Relaxed structures from a DFT study of interstitial Pt at the perfect 60° dislocation in Si (Fd-3m)

They can include metastable forms and reference structures, such as a clean host or a free molecule. Learned potentials proposed many of the starting structures, and made any amorphous part.

The defect in the dipole's cell (PtSi576), relaxed in r2SCAN:
577
Lattice="18.2425 -18.9558 -1.0481 21.6862 18.9558 0.6063 0 0 15.3992" pbc="T T T"
Si 23.81 -0.4 -0.184
Si 25.955 0.446 -0.19
Si 17.61 -2.761 -0.062
Pt 30.074 -1.268 -0.091
Si 19.835 -16.199 0.009
Si 22.118 -15.398 0.022
Si 20.038 -6.72 0.05
Si 22.245 -5.924 0.047
Si 15.464 -3.599 0.007
Si 22.067 -3.559 -0.036
Si 24.266 -2.741 -0.02
Si 15.538 -15.393 0.064
Si 15.659 -13.054 0.135
Si 22.279 -13.029 0.071
Si 24.552 -12.261 0.111
Si 17.859 -12.236 0.087
Si 17.892 -9.881 0.106
Si 24.593 -9.864 0.108
Si 20.1 -9.081 0.081
Si 13.493 -6.841 0.144
Si 26.837 -6.612 0.118
Si 15.632 -5.953 0.087
Si 11.296 -3.183 0.141
Si 28.764 -3.206 0.098
Si 13.534 -9.16 0.175
Si 26.847 -9.047 0.165
Si 29.085 -5.669 0.174
Si 11.334 -9.895 0.341
Si 10.893 -0.934 0.33
Si 31.992 -2.506 0.36
Si 9.126 -6.146 0.481
Si 38.818 -0.423 0.511
Si 32.445 -0.207 0.513
Si 34.668 0.501 0.505
Si 6.913 -6.792 0.602
Si 9.142 -3.86 0.586
Si 35.017 2.809 0.733
Si 4.997 -2.748 0.754
Si 30.795 3.81 0.91
Si 33.018 6.752 0.881
Si 5.444 -0.412 0.967
Si 7.716 0.313 1.036
Si 1.165 0.413 0.972
Si 30.803 6.101 1.005
Si 8.404 2.624 1.133
Si 28.597 9.857 1.14
Si 29.103 0.721 1.194
Si 28.67 3.019 1.293
Si 10.842 3.299 1.341
Si 10.841 5.755 1.295
Si 26.444 6.793 1.333
Si 13.086 9.078 1.313
Si 26.402 9.115 1.305
Si 24.308 13.061 1.347
Si 17.674 5.915 1.432
Si 24.294 5.932 1.395
Si 13.092 6.649 1.359
Si 19.886 6.71 1.431
Si 19.837 9.073 1.4
Si 15.346 9.869 1.375
Si 22.049 9.876 1.375
Si 22.101 12.235 1.394
Si 15.399 12.262 1.375
Si 17.675 13.023 1.412
Si 24.468 15.413 1.416
Si 15.616 2.73 1.495
Si 22.3 2.747 1.541
Si 17.824 3.55 1.514
Si 24.451 3.581 1.477
Si 17.86 15.39 1.463
Si 20.141 16.19 1.475
Si 13.967 -0.456 1.675
Si 20.522 -0.412 1.725
Si 16.104 0.392 1.663
Si 22.699 0.406 1.732
Si 27.126 -0.302 1.794
Si 18.773 -15.398 1.948
Si 18.734 -3.568 1.881
Si 14.367 -2.808 1.927
Si 20.912 -2.76 1.871
Si 16.54 -16.232 1.973
Si 18.934 -13.038 2.003
Si 21.17 -12.238 1.997
Si 21.213 -9.872 2.006
Si 16.793 -9.096 2.037
Si 23.447 -9.083 2.023
Si 16.73 -6.744 2.013
Si 23.399 -6.708 1.985
Si 18.912 -5.927 1.968
Si 25.626 -5.887 2.024
Si 12.359 -3.913 2.045
Si 25.427 -3.514 1.975
Si 14.584 -12.257 2.07
Si 14.611 -9.923 2.097
Si 27.973 -9.902 2.106
Si 30.219 -6.577 2.121
Si 12.431 -6.195 2.122
Si 27.62 -2.624 2.051
Si 32.524 -5.877 2.248
Si 10.233 -9.172 2.304
Si 32.72 -3.5 2.343
Si 31.25 0.722 2.323
Si 10.226 -6.871 2.365
Si 35.044 -2.756 2.365
Si 35.542 -0.419 2.446
Si 8.125 -2.953 2.545
Si 37.805 0.384 2.462
Si 5.866 -5.97 2.55
Si 5.941 -3.642 2.646
Si 33.979 3.627 2.681
Si 10.845 -0.901 2.774
Si 31.773 2.958 2.791
Si 34.063 5.953 2.78
Si 2.205 -0.4 2.898
Si 4.49 0.406 2.936
Si 8.569 -0.671 2.956
Si 4.962 2.745 2.994
Si 29.716 6.813 2.977
Si 29.696 9.117 3.035
Si 7.305 3.471 3.06
Si 7.423 5.864 3.092
Si 27.563 5.993 3.223
Si 9.71 6.614 3.195
Si 11.959 9.934 3.212
Si 25.313 9.921 3.222
Si 12.146 2.63 3.321
Si 27.668 3.653 3.326
Si 14.283 5.886 3.304
Si 16.519 6.696 3.344
Si 23.189 6.725 3.318
Si 16.482 9.076 3.309
Si 23.138 9.078 3.293
Si 18.723 9.861 3.325
Si 18.779 12.229 3.336
Si 25.349 12.25 3.257
Si 21.021 13.028 3.33
Si 25.548 2.8 3.422
Si 14.391 3.502 3.383
Si 21.168 3.559 3.447
Si 21.004 5.917 3.362
Si 21.207 15.388 3.39
Si 23.449 16.217 3.371
Si 12.682 0.309 3.503
Si 18.985 2.751 3.461
Si 17.21 -0.421 3.63
Si 19.372 0.404 3.623
Si 23.889 -0.391 3.69
Si 26.048 0.496 3.705
Si 22.055 -3.557 3.83
Si 17.618 -2.764 3.797
Si 19.836 -16.196 3.863
Si 15.481 -15.429 3.905
Si 22.115 -15.393 3.872
Si 22.276 -13.026 3.921
Si 17.844 -12.251 3.937
Si 20.095 -9.086 3.93
Si 20.037 -6.722 3.898
Si 15.633 -5.956 3.943
Si 22.246 -5.923 3.898
Si 15.475 -3.601 3.853
Si 11.218 -3.002 3.853
Si 24.252 -2.74 3.862
Si 15.635 -13.076 3.975
Si 24.548 -12.262 3.959
Si 17.885 -9.891 3.956
Si 24.59 -9.869 3.956
Si 26.844 -9.067 4.014
Si 13.507 -6.874 4.05
Si 26.827 -6.643 3.968
Si 29.079 -5.752 4.029
Si 29.049 -3.31 3.964
Si 13.542 -9.183 4.055
Si 11.336 -9.904 4.199
Si 31.502 -2.632 4.189
Si 32.106 -0.31 4.242
Si 9.135 -6.102 4.317
Si 34.439 0.414 4.334
Si 6.923 -6.766 4.443
Si 9.135 -3.803 4.408
Si 38.834 -0.429 4.374
Si 5.024 -2.751 4.62
Si 34.941 2.74 4.57
Si 33.017 6.745 4.741
Si 1.156 0.418 4.821
Si 30.804 3.793 4.789
Si 5.547 -0.425 4.858
Si 30.802 6.088 4.871
Si 7.888 0.291 4.974
Si 8.438 2.63 4.993
Si 28.601 9.881 4.983
Si 10.847 5.76 5.148
Si 26.436 6.824 5.114
Si 26.401 9.141 5.117
Si 10.857 3.307 5.199
Si 24.294 5.942 5.239
Si 13.095 6.652 5.207
Si 13.085 9.081 5.159
Si 15.346 9.865 5.227
Si 22.05 9.876 5.225
Si 22.103 12.236 5.246
Si 15.396 12.255 5.227
Si 24.315 13.055 5.208
Si 15.604 2.731 5.341
Si 28.72 2.964 5.311
Si 24.441 3.592 5.332
Si 17.67 5.912 5.284
Si 19.884 6.708 5.283
Si 19.837 9.072 5.251
Si 17.673 13.02 5.263
Si 17.876 15.386 5.327
Si 24.484 15.412 5.281
Si 20.15 16.186 5.331
Si 22.293 2.755 5.384
Si 17.819 3.545 5.364
Si 13.833 -0.5 5.497
Si 15.997 0.382 5.496
Si 20.528 -0.412 5.561
Si 22.69 0.412 5.555
Si 18.732 -3.572 5.74
Si 20.906 -2.76 5.73
Si 27.235 -0.318 5.679
Si 16.519 -16.233 5.815
Si 18.76 -15.402 5.796
Si 21.167 -12.24 5.849
Si 23.405 -6.703 5.836
Si 18.918 -5.93 5.82
Si 12.284 -3.741 5.808
Si 25.518 -3.505 5.793
Si 14.365 -2.809 5.763
Si 18.928 -13.042 5.853
Si 14.595 -12.277 5.925
Si 21.213 -9.872 5.857
Si 16.796 -9.097 5.888
Si 23.451 -9.082 5.873
Si 16.737 -6.743 5.864
Si 12.382 -6.066 5.938
Si 25.639 -5.886 5.874
Si 27.772 -2.636 5.853
Si 14.626 -9.952 5.956
Si 27.972 -9.907 5.959
Si 30.223 -6.603 5.982
Si 10.237 -9.147 6.147
Si 32.516 -5.867 6.09
Si 32.637 -3.477 6.124
Si 10.217 -6.845 6.206
Si 34.995 -2.754 6.187
Si 31.38 0.65 6.239
Si 35.486 -0.42 6.253
Si 37.771 0.385 6.29
Si 5.886 -5.967 6.406
Si 8.19 -2.953 6.417
Si 29.096 0.869 6.403
Si 5.99 -3.635 6.509
Si 34.005 3.623 6.539
Si 31.818 2.934 6.645
Si 34.075 5.948 6.633
Si 2.189 -0.398 6.73
Si 4.453 0.416 6.747
Si 4.962 2.749 6.837
Si 29.706 6.847 6.821
Si 8.775 -0.728 6.913
Si 7.305 3.483 6.901
Si 7.421 5.871 6.938
Si 29.699 9.146 6.879
Si 9.709 6.614 7.045
Si 27.574 3.877 7.12
Si 27.504 6.16 7.053
Si 23.143 9.083 7.143
Si 11.961 9.918 7.069
Si 25.333 9.893 7.078
Si 25.369 12.232 7.109
Si 12.149 2.599 7.18
Si 14.387 3.493 7.236
Si 14.278 5.88 7.156
Si 21.011 5.917 7.212
Si 16.515 6.691 7.196
Si 23.196 6.732 7.167
Si 16.48 9.07 7.16
Si 18.719 9.858 7.175
Si 18.774 12.225 7.186
Si 21.016 13.023 7.18
Si 21.204 15.383 7.243
Si 23.437 16.219 7.216
Si 18.985 2.752 7.31
Si 25.554 2.793 7.254
Si 21.17 3.558 7.297
Si 17.2 -0.415 7.445
Si 12.748 0.284 7.426
Si 23.809 -0.4 7.515
Si 19.373 0.404 7.451
Si 25.951 0.443 7.507
Si 17.597 -2.759 7.638
Si 19.833 -16.201 7.709
Si 22.117 -15.401 7.722
Si 20.038 -6.722 7.75
Si 22.248 -5.924 7.748
Si 15.455 -3.598 7.707
Si 22.087 -3.559 7.664
Si 24.297 -2.737 7.682
Si 15.489 -15.433 7.766
Si 15.638 -13.083 7.835
Si 22.277 -13.032 7.771
Si 17.843 -12.251 7.788
Si 24.55 -12.266 7.811
Si 17.886 -9.892 7.806
Si 24.592 -9.871 7.808
Si 20.096 -9.085 7.781
Si 13.492 -6.837 7.844
Si 26.836 -6.64 7.82
Si 15.631 -5.951 7.787
Si 29.084 -3.296 7.839
Si 11.296 -3.181 7.841
Si 13.536 -9.154 7.874
Si 26.847 -9.067 7.866
Si 29.09 -5.749 7.884
Si 11.338 -9.884 8.042
Si 10.893 -0.933 8.031
Si 31.538 -2.633 8.055
Si 9.126 -6.144 8.181
Si 38.817 -0.427 8.21
Si 32.239 -0.327 8.156
Si 34.516 0.397 8.216
Si 6.913 -6.79 8.305
Si 9.142 -3.858 8.287
Si 34.956 2.732 8.429
Si 5.006 -2.751 8.452
Si 30.797 3.837 8.603
Si 33.024 6.766 8.58
Si 5.449 -0.414 8.665
Si 7.72 0.311 8.735
Si 1.165 0.41 8.672
Si 30.81 6.122 8.704
Si 8.406 2.623 8.832
Si 28.597 9.859 8.844
Si 29.046 0.901 8.853
Si 28.641 3.15 9.026
Si 10.843 3.297 9.041
Si 10.842 5.752 8.995
Si 26.439 6.805 9.032
Si 13.085 9.07 9.014
Si 26.4 9.124 9.005
Si 24.312 13.055 9.044
Si 17.674 5.915 9.132
Si 24.291 5.938 9.092
Si 13.093 6.644 9.059
Si 19.887 6.709 9.13
Si 19.838 9.072 9.099
Si 15.343 9.867 9.074
Si 22.051 9.874 9.074
Si 22.103 12.231 9.092
Si 15.39 12.262 9.073
Si 17.668 13.022 9.111
Si 24.48 15.408 9.112
Si 15.614 2.732 9.195
Si 22.297 2.751 9.237
Si 17.823 3.55 9.214
Si 24.447 3.588 9.168
Si 17.839 15.39 9.16
Si 20.13 16.187 9.173
Si 13.966 -0.454 9.376
Si 20.513 -0.411 9.419
Si 16.102 0.394 9.364
Si 22.687 0.408 9.422
Si 27.17 -0.29 9.454
Si 18.767 -15.399 9.644
Si 18.726 -3.57 9.571
Si 25.523 -3.493 9.639
Si 14.362 -2.806 9.628
Si 20.902 -2.76 9.554
Si 16.531 -16.237 9.668
Si 18.932 -13.039 9.701
Si 21.17 -12.237 9.696
Si 21.216 -9.869 9.705
Si 16.789 -9.1 9.736
Si 23.453 -9.078 9.722
Si 16.727 -6.747 9.711
Si 23.41 -6.698 9.684
Si 18.908 -5.93 9.665
Si 25.643 -5.878 9.72
Si 12.356 -3.912 9.747
Si 27.771 -2.604 9.702
Si 14.575 -12.265 9.767
Si 14.607 -9.929 9.795
Si 27.972 -9.912 9.811
Si 30.225 -6.608 9.836
Si 12.43 -6.194 9.822
Si 32.519 -5.874 9.947
Si 10.233 -9.168 10.005
Si 32.638 -3.488 9.993
Si 34.999 -2.76 10.047
Si 31.174 0.702 9.975
Si 10.225 -6.867 10.066
Si 35.525 -0.432 10.129
Si 8.126 -2.953 10.247
Si 37.792 0.38 10.15
Si 5.867 -5.97 10.252
Si 5.943 -3.643 10.348
Si 33.96 3.61 10.37
Si 10.846 -0.901 10.476
Si 31.757 2.925 10.465
Si 34.055 5.94 10.475
Si 2.213 -0.402 10.592
Si 4.495 0.404 10.633
Si 8.57 -0.671 10.658
Si 4.964 2.743 10.692
Si 29.717 6.812 10.682
Si 29.697 9.117 10.74
Si 7.306 3.469 10.759
Si 7.423 5.861 10.792
Si 27.55 6.033 10.94
Si 9.71 6.608 10.897
Si 11.961 9.914 10.92
Si 25.313 9.921 10.927
Si 12.146 2.631 11.023
Si 14.283 5.887 11.007
Si 16.519 6.695 11.044
Si 23.189 6.725 11.019
Si 16.483 9.075 11.007
Si 23.137 9.078 10.994
Si 18.724 9.859 11.023
Si 18.781 12.226 11.03
Si 25.349 12.249 10.959
Si 21.023 13.025 11.026
Si 25.542 2.807 11.109
Si 14.391 3.502 11.085
Si 21.167 3.559 11.145
Si 27.644 3.705 11.057
Si 21.004 5.917 11.062
Si 21.219 15.385 11.075
Si 23.458 16.214 11.062
Si 12.683 0.31 11.205
Si 18.984 2.75 11.16
Si 17.209 -0.421 11.329
Si 19.372 0.403 11.321
Si 23.882 -0.387 11.366
Si 26.042 0.501 11.358
Si 22.053 -3.558 11.493
Si 17.618 -2.766 11.492
Si 24.248 -2.739 11.5
Si 19.838 -16.196 11.555
Si 15.477 -15.431 11.6
Si 22.117 -15.392 11.568
Si 22.277 -13.026 11.618
Si 17.842 -12.253 11.635
Si 20.094 -9.087 11.628
Si 20.036 -6.723 11.594
Si 15.631 -5.959 11.641
Si 22.245 -5.923 11.592
Si 15.474 -3.603 11.551
Si 11.218 -3.002 11.557
Si 15.632 -13.078 11.672
Si 24.548 -12.261 11.657
Si 17.884 -9.893 11.654
Si 24.59 -9.869 11.655
Si 26.845 -9.066 11.715
Si 13.505 -6.879 11.749
Si 26.829 -6.642 11.669
Si 29.081 -5.749 11.729
Si 29.051 -3.305 11.696
Si 13.537 -9.189 11.753
Si 11.331 -9.913 11.897
Si 31.511 -2.635 11.913
Si 32.1 -0.312 11.903
Si 9.134 -6.101 12.019
Si 34.436 0.412 12.015
Si 6.923 -6.766 12.145
Si 9.134 -3.802 12.112
Si 38.841 -0.43 12.054
Si 5.023 -2.75 12.32
Si 34.935 2.736 12.26
Si 33.01 6.733 12.437
Si 1.161 0.418 12.51
Si 30.808 3.751 12.483
Si 5.546 -0.424 12.558
Si 30.799 6.057 12.57
Si 7.888 0.291 12.675
Si 8.438 2.63 12.694
Si 28.6 9.88 12.686
Si 26.431 6.833 12.837
Si 26.398 9.148 12.83
Si 10.857 3.307 12.901
Si 10.848 5.76 12.851
Si 24.293 5.94 12.94
Si 13.096 6.652 12.912
Si 13.086 9.081 12.869
Si 15.348 9.865 12.924
Si 22.05 9.875 12.926
Si 22.103 12.235 12.945
Si 15.401 12.256 12.921
Si 24.314 13.056 12.909
Si 15.605 2.73 13.042
Si 28.716 2.955 13.012
Si 24.44 3.587 13.029
Si 17.67 5.912 12.984
Si 19.885 6.707 12.984
Si 19.837 9.072 12.951
Si 17.679 13.018 12.958
Si 17.893 15.382 12.985
Si 24.484 15.412 12.979
Si 20.162 16.185 13.006
Si 22.292 2.754 13.083
Si 17.82 3.544 13.065
Si 13.835 -0.501 13.198
Si 16 0.38 13.197
Si 22.697 0.412 13.249
Si 20.534 -0.412 13.257
Si 27.173 -0.321 13.33
Si 18.738 -3.572 13.431
Si 25.412 -3.524 13.445
Si 20.916 -2.761 13.413
Si 16.53 -16.228 13.506
Si 18.768 -15.401 13.49
Si 18.931 -13.04 13.55
Si 21.168 -12.241 13.546
Si 23.394 -6.712 13.533
Si 18.918 -5.931 13.517
Si 12.287 -3.744 13.508
Si 14.369 -2.811 13.464
Si 27.607 -2.649 13.482
Si 14.592 -12.281 13.622
Si 21.21 -9.875 13.555
Si 16.795 -9.098 13.586
Si 23.445 -9.088 13.571
Si 16.736 -6.744 13.562
Si 12.382 -6.07 13.638
Si 25.62 -5.893 13.566
Si 14.623 -9.955 13.654
Si 27.975 -9.896 13.662
Si 30.227 -6.569 13.69
Si 10.236 -9.154 13.846
Si 32.537 -5.864 13.789
Si 32.759 -3.483 13.777
Si 10.217 -6.85 13.905
Si 35.075 -2.754 13.86
Si 35.519 -0.41 13.927
Si 31.41 0.608 13.926
Si 37.795 0.387 13.975
Si 29.082 0.793 14.037
Si 5.883 -5.965 14.106
Si 8.187 -2.952 14.12
Si 5.986 -3.633 14.211
Si 34.001 3.612 14.234
Si 34.068 5.94 14.329
Si 2.184 -0.396 14.426
Si 4.451 0.418 14.445
Si 31.812 2.909 14.357
Si 4.961 2.751 14.535
Si 29.709 6.83 14.519
Si 8.772 -0.728 14.615
Si 7.305 3.486 14.6
Si 7.423 5.875 14.638
Si 29.7 9.133 14.577
Si 9.71 6.622 14.746
Si 27.584 3.84 14.836
Si 27.512 6.132 14.76
Si 23.142 9.081 14.844
Si 11.963 9.939 14.774
Si 25.33 9.898 14.785
Si 25.366 12.237 14.814
Si 12.149 2.599 14.881
Si 14.388 3.491 14.937
Si 14.28 5.879 14.858
Si 21.011 5.915 14.913
Si 16.515 6.692 14.895
Si 23.197 6.728 14.87
Si 16.481 9.072 14.859
Si 18.72 9.858 14.875
Si 18.777 12.226 14.884
Si 21.016 13.025 14.879
Si 21.199 15.385 14.934
Si 23.433 16.221 14.912
Si 18.988 2.749 15.011
Si 25.548 2.788 14.955
Si 21.173 3.555 14.999
Si 17.207 -0.418 15.145
Si 12.748 0.283 15.126
Si 19.382 0.401 15.152
